formula & system & theory & remark & result \\
\hline
TiN(111) with a full O layer on the sites of the next N layer and one third of the O terminated by H, versus amorphous HfO2 (6.7 OH/nm²) & initial uptake of MoO2Cl2 after the inhibitor (dimethylamino)trimethylsilane (100 Pa; a layer with a one-molecule gap in each cell wherever it stays), precursor pressure of 10 Pa & transition-state theory on rev-vdW-DF2//r2SCAN+rVV10 (no better than guessing on published processes) & this method missed its lab check on sticking probabilities; first steps on ideal surfaces, not a film's selectivity; one patch of a glass that a learned potential made; the limits are for a further step that takes 1 s or no time; this approach missed its lab check on selectivity; uptake on oxidised TiN is rough & lower bound of log10 of the oxidized-TiN-to-HfO2 uptake-rate ratio at 250 °C -2.2; upper limit of log10 of the uptake rate on oxidized TiN over that on HfO2 at 250 °C 0.6 \\
gaseous Hf(NMe2)3(OH) & name: tris(dimethylamido)(hydroxo)hafnium & r2SCAN-D4//ωB97X-D3(BJ) & not checked against measurements & vertical IP 7.06 eV; adiabatic IE 6.72 eV \\